According to DFT-PBE, the (110) surface of B2 RuAl (space group Pm-3m) (6.3 Å film) has an average DOS within approximately ±0.2 eV of the Fermi level of 0.964 states/eV per atom.

At the DFT-r2SCAN level, a film with its surfaces parallel to the (101) planes of cobalt distannide (about 8 Å thick, with scandium in place of the outermost tin) shows an average DOS within approximately ±0.2 eV of the Fermi level of 0.678 states/eV per atom.

At the DFT-PBE level, Si1 Sn1 (space group P3m1) shows an average DOS within approximately ±0.2 eV of the Fermi level of 0.165 states/eV per atom.

According to DFT-PBE, N1 Ru2 (space group R-3m) has an average DOS within approximately ±0.2 eV of the Fermi level of 1.089 states/eV per atom and an average electron speed at the Fermi level of 4.262 10⁵ m/s.

According to DFT-PBE, the (10-10) surface of C14 HfAl2 (space group P63/mmc) (13.5 Å film) has an average DOS within approximately ±0.2 eV of the Fermi level of 0.448 states/eV per atom.

At the r2SCAN+SOC level, Ga1 In1 P1 Sb1 (space group R3m) shows an average DOS within approximately ±0.2 eV of the Fermi level of 0.105 states/eV per atom.

According to DFT-PBE, the (010) surface of Ni2GeSi (space group Pmc21) (5.7 Å film) has an average DOS within approximately ±0.2 eV of the Fermi level of 0.657 states/eV per atom.

At the DFT (LDA) level, Fe1 Pb1 Ru2 (space group Fm-3m) (remark: doubtful) shows an average DOS within approximately ±0.2 eV of the Fermi level of 0.891 states/eV per atom and a spin polarization ratio near the Fermi energy of 22.92 %.

According to DFT-PBEsol, hafnium mononitride (10-10) (space group P6_3/mmc) (10.9 Å thick film) has an average DOS within approximately ±0.2 eV of the Fermi level of 0.388 states/eV per atom.

At the DFT-r2SCAN level, Au1 Ga1 Li2 (space group F-43m) shows an average DOS within approximately ±0.2 eV of the Fermi level of 0.284 states/eV per atom and an average electron speed at the Fermi level of 10.81 10⁵ m/s.

At the DFT (LDA) level, a film with its surfaces parallel to the (111) planes of tin (with a thickness of about 8 Å) shows an average DOS within approximately ±0.2 eV of the Fermi level of 0.465 states/eV per atom.

At the DFT-r2SCAN level, Nb1 O4 Ti1 (100) (space group Cmmm) (13.2 Å thick film) shows an average DOS within approximately ±0.2 eV of the Fermi level of 0.428 states/eV per atom.

At the optB86b-vdW level, Ge1 Si1 W1 (space group I4mm) shows an average DOS within approximately ±0.2 eV of the Fermi level of 0.142 states/eV per atom.

According to AM05, layered perovskite Sr2VO4 (001) (12.6 Å thick film) has an average DOS within approximately ±0.2 eV of the Fermi level of 0.362 states/eV per atom, a spin polarization ratio near the Fermi energy of 84.34 % and a highest spin moment of any atom of 0.662 μB.

At the DFT-PBE level, a (0001) film of Cu3Sn (about 9 Å thick, with Au for the outermost Sn) (remark: doubtful) shows an average DOS within approximately ±0.2 eV of the Fermi level of 0.271 states/eV per atom.

According to DFT-PBEsol, Al3 Cu2 (space group P-3m1) has an average DOS within approximately ±0.2 eV of the Fermi level of 0.282 states/eV per atom.

According to DFT-r2SCAN, TiGeSi (space group C2/c) has an average DOS within approximately ±0.2 eV of the Fermi level of 0.339 states/eV per atom.

According to r2SCAN+rVV10, L12 Pt3Zn (space group Pm-3m) has an average DOS within approximately ±0.2 eV of the Fermi level of 0.866 states/eV per atom and an average electron speed at the Fermi level of 4.270 10⁵ m/s.

According to optB86b-vdW, a two-dimensional crystal of α-titanium(III) chloride (space group R-3) (N = 2 layers) has an average DOS within approximately ±0.2 eV of the Fermi level of 0.681 states/eV per atom, a spin polarization ratio near the Fermi energy of 99.92 % and a highest spin moment of any atom of 0.834 μB.

According to DFT-PBE, FeB-type hafnium monosilicide (100) (space group Pnma) (3.5 Å thick film) has an average DOS within approximately ±0.2 eV of the Fermi level of 0.878 states/eV per atom.

At the DFT (LDA) level, C49 zirconium disilicide (001) (5.5 Å thick film) shows an average DOS within approximately ±0.2 eV of the Fermi level of 0.530 states/eV per atom.

At the DFT-PBEsol level, Cu2 Sb2 Sr1 (110) (space group P4/nmm) (9.0 Å thick film) shows an average DOS within approximately ±0.2 eV of the Fermi level of 0.413 states/eV per atom.

According to vdW-DF, the (100) surface of CoNi6 (space group C2/m) (9.9 Å film) has an average DOS within approximately ±0.2 eV of the Fermi level of 1.411 states/eV per atom, a spin polarization ratio near the Fermi energy of -76.23 % and a highest spin moment of any atom of 1.663 μB.

At the r2SCAN+SOC level, Al4 Cu1 Ru1 (100) (space group P4/nmm) (4.1 Å thick film) shows an average DOS within approximately ±0.2 eV of the Fermi level of 0.541 states/eV per atom.

According to DFT (LDA), bcc iron (001) (14.2 Å thick film) has an average DOS within approximately ±0.2 eV of the Fermi level of 1.168 states/eV per atom, a spin polarization ratio near the Fermi energy of -3.69 % and a highest spin moment of any atom of 3.053 μB.

According to RPBE, Au3 Pt1 (010) (space group C2/m) (8.5 Å thick film) has an average DOS within approximately ±0.2 eV of the Fermi level of 0.467 states/eV per atom.

At the DFT (LDA) level, the (001) surface of rock-salt InN (space group Fm-3m) (11.6 Å film) (remark: doubtful) shows an average DOS within approximately ±0.2 eV of the Fermi level of 0.085 states/eV per atom.

According to DFT-PBE, C54 titanium digermanide (001) (space group Fddd) (10.9 Å thick film) has an average DOS within approximately ±0.2 eV of the Fermi level of 0.717 states/eV per atom.

At the DFT-PBE level, C3 Hf1 Ta2 (10-10) (space group P-3m1) (11.0 Å thick film) shows an average DOS within approximately ±0.2 eV of the Fermi level of 0.290 states/eV per atom.

According to DFT (LDA), S2 Ti1 V1 (010) (space group Pmc2_1) (17.4 Å thick film) has an average DOS within approximately ±0.2 eV of the Fermi level of 0.665 states/eV per atom.

According to DFT-PBE, the (110) surface of NbTaC2 (space group P4/mmm) (6.7 Å film) has an average DOS within approximately ±0.2 eV of the Fermi level of 0.411 states/eV per atom.

At the DFT-PBE level, Co2 Hf1 Si2 (space group I4/mmm) shows an average DOS within approximately ±0.2 eV of the Fermi level of 0.501 states/eV per atom.